Relaxed structures from a DFT study of dicobalt hexacarbonyl tert-butylacetylene adsorbed on hydroxylated bixbyite In2O3(111), with 3.4 bridging OH per nm²

They can include metastable forms and reference structures, such as a clean host or a free molecule. Learned potentials proposed many of the starting structures, and made any amorphous part.

A slab (C12Co2H22In48O84), relaxed in r2SCAN+rVV10 with the first 49 atoms held:
168
Lattice="14.3236 0 0 -7.1618 12.4046 0 0 0 35" pbc="T T F"
H 4.276 0.312 5.001
H 11.913 3.546 5
H 5.291 8.563 5
H 0.086 6.326 5.257
H -1.729 9.163 5.256
H 1.632 9.319 5.257
O 4.125 0.157 5.938
O 12.12 3.493 5.937
O 5.232 8.755 5.94
O -0.043 6.332 6.211
O 1.694 9.202 6.211
O -1.659 9.272 6.21
O 3.449 5.996 6.622
O -3.696 6.417 6.621
O 0.241 12.394 6.621
O 8.838 3.029 6.812
O 5.363 3.233 6.812
O 7.277 6.14 6.812
O 10.528 0.131 6.859
O 2.008 3.218 6.858
O 8.942 9.053 6.859
In -1.904 5.331 7.169
In 3.492 8.091 7.17
In -1.595 11.385 7.169
In 3.666 1.933 7.328
In 7.031 1.986 7.265
In 10.812 2.209 7.328
In 9.084 5.096 7.264
In 5.364 5.319 7.264
In 7 8.26 7.328
In -0.003 8.269 7.389
In 1.7 5.216 7.525
In -3.497 8.32 7.525
In 1.79 11.269 7.525
In 0.347 2.245 7.673
In -5.394 10.978 7.673
In 5.04 11.583 7.672
O 1.87 0.644 7.817
O 12.826 1.298 7.816
O 6.782 10.46 7.818
O -0.257 4.351 8.133
O 3.517 10.007 8.134
O -3.268 10.448 8.133
O 5.279 0.783 8.196
O 11.002 4.181 8.196
O 5.197 7.437 8.195
O -1.653 7.294 8.305
O 1.667 7.327 8.305
O -0.021 10.185 8.306
O 7.328 2.262 9.339
O 5.485 4.962 9.336
O 8.74 5.22 9.358
O 10.528 1.861 9.537
O 3.481 2.357 9.514
O 7.466 8.203 9.563
O 1.959 4.882 9.676
O -3.909 8.265 9.703
O 1.948 11.627 9.683
O 0.286 2.018 9.836
O -5.571 11.148 9.831
O 5.25 11.645 9.84
In 2.052 0.88 10.16
In 5.411 1.294 10.204
In 12.527 1.345 10.158
In 10.497 4.061 10.228
In 5.582 7.077 10.206
In 6.884 10.19 10.167
In 0.009 4.132 10.29
In -3.574 10.349 10.28
In 3.566 10.328 10.308
In 8.747 1.169 10.442
In 7.178 4.143 10.393
In 1.804 6.927 10.443
In -2.017 7.402 10.441
In 3.83 4.226 10.456
In 8.928 6.988 10.547
In 0.239 10.458 10.465
O -0.265 6.234 10.751
O 1.882 9.025 10.775
O -1.634 9.53 10.797
O 3.89 0.006 10.932
O -1.935 3.391 10.925
O 5.193 9.039 10.949
O 6.856 0.024 11.1
O 3.785 6.417 11.121
O 10.855 5.963 11.174
O 5.591 3.063 11.362
O 7.022 6.055 11.423
O 8.889 3.395 11.486
O 12.644 0.924 12.28
O 1.63 0.979 12.3
O 7.172 10.483 12.308
O 9.107 0.763 12.426
O 0.285 3.91 12.441
O -3.965 10.225 12.37
O 3.314 4.067 12.463
O 3.588 10.65 12.48
O 9.043 7.356 12.666
O 1.531 6.98 12.77
O -1.697 7.61 12.751
O 0.314 10.157 12.822
In -0.249 5.967 12.942
In 2.091 9.093 12.96
In -1.9 9.653 13.04
In -1.686 3.035 13.079
In 5.347 9.441 13.119
In -3.712 12.351 13.087
In 14.305 0.004 13.214
In 3.481 6.057 13.317
In -3.433 6.54 13.344
In 0.109 12.303 13.293
In 5.184 3.149 13.429
In 8.764 9.336 13.447
In 10.835 0.137 13.462
In 8.894 2.701 13.472
In 1.873 2.919 13.469
In 7.179 6.352 13.494
O -1.952 5.047 13.727
O 6.935 1.99 13.786
O 3.788 8.146 13.766
O -1.858 11.593 13.765
O 10.879 2.235 13.946
O 5.431 5.232 13.883
O 3.639 1.835 14.047
O 6.927 8.355 14.061
O -0.01 1.946 14.374
O 8.483 4.714 14.353
O -5.506 11.418 14.386
O 5.445 11.454 14.384
O -3.618 8.692 14.467
O 2.084 4.81 14.646
O 1.888 11.926 14.672
H -0.241 2.015 15.309
O 9.939 6.101 15.266
H 5.432 11.428 15.349
H -5.423 11.529 15.34
C 9.321 5.01 15.369
H -3.568 8.516 15.413
H 2.129 4.835 15.607
H 1.836 12.093 15.62
H 7.827 1.885 15.663
H 6.211 4.885 16.205
O 12.424 3.242 16.334
C 8.344 2.427 16.446
C 11.299 3.475 16.422
H 5.405 2.537 16.734
Co 9.621 3.85 16.822
O 11.394 0.207 16.923
C 6.329 5.066 17.276
C 10.54 0.828 17.394
H 7.112 5.813 17.422
C 7.928 3.201 17.459
H 5.389 5.48 17.653
C 5.524 2.759 17.799
C 6.659 3.768 18.029
C 9.818 5.165 17.987
Co 9.226 1.776 18.081
H 4.582 3.166 18.175
H 5.718 1.82 18.32
C 8.115 0.546 18.65
O 9.914 6.05 18.708
O 0.256 12.119 19.024
C 6.796 4.065 19.522
C 9.797 2.507 19.589
H 7.618 4.757 19.712
H 5.877 4.518 19.9
H 6.984 3.15 20.085
O 10.172 2.996 20.555

A slab (C12Co2H22In48O84), relaxed in r2SCAN+rVV10 with the first 49 atoms held:
168
Lattice="14.3236 0 0 -7.1618 12.4046 0 0 0 35" pbc="T T F"
H 4.276 0.312 5.001
H 11.913 3.546 5
H 5.291 8.563 5
H 0.086 6.326 5.257
H -1.729 9.163 5.256
H 1.632 9.319 5.257
O 4.125 0.157 5.938
O 12.12 3.493 5.937
O 5.232 8.755 5.94
O -0.043 6.332 6.211
O 1.694 9.202 6.211
O -1.659 9.272 6.21
O 3.449 5.996 6.622
O -3.696 6.417 6.621
O 0.241 12.394 6.621
O 8.838 3.029 6.812
O 5.363 3.233 6.812
O 7.277 6.14 6.812
O 10.528 0.131 6.859
O 2.008 3.218 6.858
O 8.942 9.053 6.859
In -1.904 5.331 7.169
In 3.492 8.091 7.17
In -1.595 11.385 7.169
In 3.666 1.933 7.328
In 7.031 1.986 7.265
In 10.812 2.209 7.328
In 9.084 5.096 7.264
In 5.364 5.319 7.264
In 7 8.26 7.328
In -0.003 8.269 7.389
In 1.7 5.216 7.525
In -3.497 8.32 7.525
In 1.79 11.269 7.525
In 0.347 2.245 7.673
In -5.394 10.978 7.673
In 5.04 11.583 7.672
O 1.87 0.644 7.817
O 12.826 1.298 7.816
O 6.782 10.46 7.818
O -0.257 4.351 8.133
O 3.517 10.007 8.134
O -3.268 10.448 8.133
O 5.279 0.783 8.196
O 11.002 4.181 8.196
O 5.197 7.437 8.195
O -1.653 7.294 8.305
O 1.667 7.327 8.305
O -0.021 10.185 8.306
O 7.312 2.243 9.329
O 5.444 4.944 9.328
O 8.718 5.209 9.327
O 10.547 1.842 9.526
O 3.479 2.343 9.528
O 7.448 8.214 9.524
O 1.943 4.884 9.691
O -3.905 8.279 9.69
O 1.955 11.647 9.69
O 0.291 2.019 9.846
O -5.559 11.138 9.847
O 5.26 11.646 9.846
In 2.056 0.871 10.169
In 5.413 1.281 10.208
In 12.534 1.345 10.168
In 10.5 4.048 10.207
In 5.561 7.069 10.203
In 6.886 10.184 10.162
In -0.001 4.137 10.311
In -3.579 10.333 10.313
In 3.569 10.339 10.309
In 7.158 4.129 10.36
In 8.758 1.198 10.47
In 3.816 4.215 10.468
In 1.784 6.931 10.454
In 8.906 6.987 10.459
In -2.056 7.391 10.458
In 0.264 10.489 10.458
O -0.29 6.249 10.775
O 1.891 9.029 10.777
O -1.605 9.529 10.775
O -1.937 3.387 10.944
O 5.188 9.037 10.938
O -3.265 12.383 10.95
O 6.874 0.049 11.137
O 10.839 5.931 11.134
O 3.763 6.426 11.136
O 5.597 3.043 11.379
O 8.884 3.328 11.379
O 6.993 6.027 11.366
O 12.646 0.94 12.307
O 1.649 0.973 12.312
O 7.179 10.476 12.304
O 9.127 0.844 12.474
O 0.264 3.935 12.479
O 3.33 4.074 12.476
O 9.016 7.483 12.464
O -3.88 10.196 12.487
O 3.604 10.665 12.483
O 1.493 6.994 12.8
O -1.856 7.617 12.804
O 0.364 10.206 12.806
In -0.335 6.024 12.957
In 2.108 9.098 12.962
In -1.77 9.683 12.958
In -1.694 3.05 13.108
In 5.354 9.431 13.089
In -3.675 12.338 13.117
In 7.156 12.399 13.21
In 7.326 0.002 13.335
In 3.488 6.061 13.322
In -3.664 6.347 13.331
In 7.298 6.275 13.424
In 10.836 0.174 13.475
In 1.888 2.92 13.461
In 8.962 2.947 13.453
In 5.229 3.166 13.453
In 8.752 9.299 13.462
O -1.998 5.053 13.774
O 3.79 8.151 13.795
O -1.786 11.608 13.78
O 7.048 2.124 13.901
O 8.963 5.045 13.895
O 5.469 5.247 13.906
O 3.676 1.835 14.039
O 10.891 2.268 14.039
O 6.896 8.289 14.021
O 0.027 1.934 14.402
O -5.504 11.395 14.393
O 5.463 11.461 14.389
O 2.159 4.774 14.654
O -4.111 8.124 14.686
O 1.933 11.878 14.691
H 5.528 11.382 15.348
H -0.106 1.919 15.356
H -5.511 11.485 15.352
H 2.006 4.918 15.591
H 5.789 7.695 15.577
H -4.178 7.986 15.635
H 1.905 11.999 15.645
H 6.675 4.762 16.14
H 4.175 4.799 16.299
O 1.915 7.304 16.391
C 5.62 7.533 16.637
C 2.85 7.619 16.974
O 7.237 10.849 17.039
C 6.73 4.561 17.212
O 4.013 10.986 17.157
H 6.708 3.478 17.356
C 4.245 4.595 17.369
H 4.253 3.511 17.509
C 7.013 9.824 17.512
C 4.094 9.882 17.459
H 7.681 4.933 17.596
C 5.529 6.668 17.645
O 9.311 7.123 17.591
C 8.257 7.516 17.813
H 3.365 5.001 17.874
C 5.536 5.198 17.942
Co 4.248 8.166 17.865
Co 6.687 8.203 18.136
C 5.626 4.922 19.441
C 3.705 7.922 19.55
H 5.603 3.846 19.622
H 6.556 5.316 19.855
C 6.684 8.201 19.919
H 4.791 5.374 19.979
O 3.339 7.76 20.62
O 6.674 8.205 21.061

A slab (C12Co2H22In48O84), relaxed in r2SCAN+rVV10 with the first 49 atoms held:
168
Lattice="14.3236 0 0 -7.1618 12.4046 0 0 0 35" pbc="T T F"
H 4.276 0.312 5.001
H 11.913 3.546 5
H 5.291 8.563 5
H 0.086 6.326 5.257
H -1.729 9.163 5.256
H 1.632 9.319 5.257
O 4.125 0.157 5.938
O 12.12 3.493 5.937
O 5.232 8.755 5.94
O -0.043 6.332 6.211
O 1.694 9.202 6.211
O -1.659 9.272 6.21
O 3.449 5.996 6.622
O -3.696 6.417 6.621
O 0.241 12.394 6.621
O 8.838 3.029 6.812
O 5.363 3.233 6.812
O 7.277 6.14 6.812
O 10.528 0.131 6.859
O 2.008 3.218 6.858
O 8.942 9.053 6.859
In -1.904 5.331 7.169
In 3.492 8.091 7.17
In -1.595 11.385 7.169
In 3.666 1.933 7.328
In 7.031 1.986 7.265
In 10.812 2.209 7.328
In 9.084 5.096 7.264
In 5.364 5.319 7.264
In 7 8.26 7.328
In -0.003 8.269 7.389
In 1.7 5.216 7.525
In -3.497 8.32 7.525
In 1.79 11.269 7.525
In 0.347 2.245 7.673
In -5.394 10.978 7.673
In 5.04 11.583 7.672
O 1.87 0.644 7.817
O 12.826 1.298 7.816
O 6.782 10.46 7.818
O -0.257 4.351 8.133
O 3.517 10.007 8.134
O -3.268 10.448 8.133
O 5.279 0.783 8.196
O 11.002 4.181 8.196
O 5.197 7.437 8.195
O -1.653 7.294 8.305
O 1.667 7.327 8.305
O -0.021 10.185 8.306
O 7.314 2.246 9.328
O 5.444 4.944 9.328
O 8.717 5.209 9.327
O 10.55 1.844 9.525
O 3.481 2.344 9.525
O 7.446 8.216 9.524
O 1.938 4.884 9.692
O -3.906 8.275 9.687
O 1.96 11.645 9.691
O 0.288 2.024 9.845
O -5.558 11.135 9.848
O 5.263 11.647 9.847
In 2.053 0.873 10.155
In 5.416 1.283 10.203
In 12.535 1.346 10.168
In 10.501 4.05 10.207
In 5.557 7.072 10.207
In 6.887 10.183 10.171
In -0.003 4.141 10.315
In -3.578 10.32 10.31
In 3.575 10.337 10.316
In 7.159 4.135 10.363
In 8.761 1.2 10.463
In 3.813 4.218 10.463
In 1.783 6.929 10.459
In 8.899 6.986 10.459
In -2.059 7.392 10.459
In 0.268 10.487 10.454
O -0.294 6.254 10.78
O 1.891 9.028 10.78
O -1.599 9.527 10.779
O -1.935 3.388 10.947
O -3.267 12.375 10.927
O 5.193 9.038 10.951
O 6.875 0.049 11.128
O 10.84 5.931 11.133
O 3.759 6.421 11.137
O 5.6 3.038 11.375
O 8.884 3.33 11.378
O 6.988 6.029 11.374
O 12.645 0.945 12.31
O 1.651 0.99 12.296
O 7.187 10.485 12.313
O 9.13 0.85 12.468
O 0.263 3.949 12.492
O 3.328 4.064 12.468
O 9.016 7.486 12.456
O -3.868 10.177 12.49
O 3.612 10.667 12.492
O 1.485 6.984 12.813
O -1.875 7.627 12.817
O 0.369 10.213 12.809
In -0.354 6.037 12.963
In 2.109 9.094 12.962
In -1.753 9.691 12.967
In -1.696 3.055 13.112
In 5.362 9.417 13.118
In -3.69 12.327 13.063
In -0.001 0.004 13.209
In 7.33 0.009 13.317
In 3.492 6.053 13.336
In 10.645 6.351 13.329
In 5.233 3.173 13.44
In 7.277 6.288 13.445
In 10.84 0.177 13.469
In 1.886 2.933 13.467
In 8.962 2.954 13.452
In 8.749 9.293 13.469
O -2.013 5.055 13.773
O 3.783 8.142 13.775
O -1.792 11.64 13.761
O 7.047 2.121 13.91
O 8.951 5.05 13.897
O 5.466 5.235 13.894
O 3.682 1.823 14.034
O 10.889 2.269 14.043
O 6.908 8.296 14.036
O 0.034 1.937 14.397
O -5.47 11.426 14.365
O 5.476 11.467 14.402
O 2.187 4.77 14.701
O -4.161 8.095 14.739
O 1.937 11.894 14.691
H -0.107 1.885 15.349
H -5.346 11.565 15.311
H 5.582 11.377 15.356
H 3.898 0.681 15.614
H -4.497 7.83 15.601
H 1.889 12.027 15.642
H 2.341 4.744 15.65
O -1.496 9.514 15.897
H 6.214 2.234 16.359
H -0.153 12.267 16.511
C 3.941 0.306 16.636
C -2.196 10.128 16.563
O 8.582 9.557 17.128
O 0.148 0.242 17.153
C -4.768 10.137 17.296
C 6.229 2.332 17.447
C 7.138 0.013 17.585
C 1.196 0.429 17.59
Co -3.267 11.026 17.622
C 4.722 0.407 17.716
H 7.193 2.759 17.733
H 8.122 0.455 17.764
H 5.451 3.031 17.757
O 2.73 3.626 17.769
C 2.793 2.498 17.955
C 6.055 0.962 18.122
H -0.064 11.447 18.083
Co 2.829 0.766 18.178
C -2.749 10.44 19.226
C 6.183 1.099 19.637
H 7.182 1.456 19.895
C 2.852 0.587 19.955
H 5.457 1.816 20.024
H 6.024 0.144 20.14
O -2.394 10.061 20.243
O 2.874 0.458 21.089

A slab (C12Co2H22In48O84), relaxed in r2SCAN+rVV10 with the first 49 atoms held:
168
Lattice="14.3236 0 0 -7.1618 12.4046 0 0 0 35" pbc="T T F"
H 4.276 0.312 5.001
H 11.913 3.546 5
H 5.291 8.563 5
H 0.086 6.326 5.257
H -1.729 9.163 5.256
H 1.632 9.319 5.257
O 4.125 0.157 5.938
O 12.12 3.493 5.937
O 5.232 8.755 5.94
O -0.043 6.332 6.211
O 1.694 9.202 6.211
O -1.659 9.272 6.21
O 3.449 5.996 6.622
O -3.696 6.417 6.621
O 0.241 12.394 6.621
O 8.838 3.029 6.812
O 5.363 3.233 6.812
O 7.277 6.14 6.812
O 10.528 0.131 6.859
O 2.008 3.218 6.858
O 8.942 9.053 6.859
In -1.904 5.331 7.169
In 3.492 8.091 7.17
In -1.595 11.385 7.169
In 3.666 1.933 7.328
In 7.031 1.986 7.265
In 10.812 2.209 7.328
In 9.084 5.096 7.264
In 5.364 5.319 7.264
In 7 8.26 7.328
In -0.003 8.269 7.389
In 1.7 5.216 7.525
In -3.497 8.32 7.525
In 1.79 11.269 7.525
In 0.347 2.245 7.673
In -5.394 10.978 7.673
In 5.04 11.583 7.672
O 1.87 0.644 7.817
O 12.826 1.298 7.816
O 6.782 10.46 7.818
O -0.257 4.351 8.133
O 3.517 10.007 8.134
O -3.268 10.448 8.133
O 5.279 0.783 8.196
O 11.002 4.181 8.196
O 5.197 7.437 8.195
O -1.653 7.294 8.305
O 1.667 7.327 8.305
O -0.021 10.185 8.306
O 7.315 2.242 9.329
O 5.45 4.945 9.326
O 8.72 5.211 9.328
O 10.548 1.842 9.527
O 3.48 2.342 9.523
O 7.45 8.214 9.524
O 1.94 4.885 9.689
O -3.906 8.278 9.69
O 1.957 11.645 9.691
O 0.29 2.021 9.846
O -5.559 11.139 9.847
O 5.261 11.647 9.847
In 2.057 0.873 10.166
In 5.416 1.279 10.207
In 12.534 1.345 10.168
In 10.5 4.048 10.207
In 5.563 7.069 10.202
In 6.887 10.185 10.161
In -0.002 4.14 10.312
In -3.579 10.332 10.313
In 3.571 10.336 10.312
In 7.162 4.13 10.362
In 8.759 1.196 10.47
In 3.817 4.216 10.454
In 1.783 6.932 10.454
In 8.906 6.988 10.463
In -2.058 7.391 10.458
In 0.266 10.486 10.46
O -0.292 6.253 10.778
O 1.894 9.027 10.784
O -1.604 9.527 10.775
O -1.936 3.387 10.946
O 5.193 9.037 10.936
O -3.266 12.383 10.948
O 6.875 0.047 11.137
O 10.838 5.931 11.137
O 3.762 6.424 11.125
O 5.6 3.042 11.373
O 8.886 3.329 11.38
O 6.995 6.03 11.37
O 12.646 0.94 12.31
O 1.649 0.982 12.305
O 7.181 10.481 12.307
O 9.128 0.844 12.473
O 0.263 3.946 12.483
O 3.328 4.068 12.457
O 9.017 7.485 12.471
O -3.879 10.193 12.485
O 3.613 10.661 12.489
O 1.493 6.986 12.806
O -1.864 7.618 12.81
O 0.363 10.201 12.804
In -0.343 6.031 12.962
In 2.107 9.097 12.974
In -1.77 9.684 12.957
In -1.694 3.053 13.109
In 5.365 9.426 13.086
In -3.675 12.341 13.113
In 0 0.002 13.206
In 7.326 0 13.337
In 3.481 6.046 13.307
In 10.654 6.345 13.334
In 5.232 3.163 13.444
In 7.293 6.285 13.432
In 10.835 0.174 13.472
In 1.889 2.927 13.453
In 8.961 2.946 13.454
In 8.752 9.302 13.472
O -2.004 5.053 13.779
O 3.802 8.136 13.767
O -1.787 11.609 13.778
O 7.047 2.124 13.896
O 8.956 5.046 13.903
O 5.463 5.245 13.892
O 3.676 1.84 14.035
O 10.892 2.268 14.039
O 6.899 8.294 14.042
O 0.027 1.941 14.398
O -5.485 11.417 14.376
O 5.471 11.462 14.4
O 2.137 4.782 14.674
O -4.128 8.121 14.697
O 1.932 11.885 14.674
H -5.444 11.475 15.336
H -0.099 1.948 15.352
H 5.119 7.487 15.433
H 5.522 11.361 15.356
H 2.319 4.691 15.612
H 1.91 11.847 15.634
H -4.173 8.05 15.655
H 6.331 4.721 16.088
O 1.688 8.296 16.139
H 8.105 6.609 16.431
C 5.145 7.4 16.508
O 7.954 9.846 16.738
C 2.483 7.843 16.825
C 6.443 4.516 17.155
C 6.983 9.402 17.16
O 3.656 10.935 17.198
H 7.267 3.811 17.293
H 5.532 4.035 17.513
C 8.109 6.347 17.493
C 4.388 10.091 17.462
H 8.871 5.579 17.645
C 5.708 6.833 17.572
O 2.922 4.32 17.778
C 3.287 5.409 17.785
Co 3.754 7.083 17.833
C 6.739 5.807 17.937
Co 5.512 8.782 17.854
H 8.386 7.23 18.073
C 6.751 5.521 19.436
C 3.382 7.358 19.543
C 5.904 8.918 19.593
H 7.497 4.758 19.665
H 5.777 5.156 19.768
H 6.995 6.416 20.01
O 3.137 7.548 20.643
O 6.183 9.028 20.695
